- Sr₂Ca₂Mg₂P₂BiSb (#8): DFT-HSE06 mean nearest-neighbour (NN) distance of antimony for a coordination number of 8 3.204 Å, mean nearest-neighbour (NN) distance of bismuth for a coordination number of 8 3.234 Å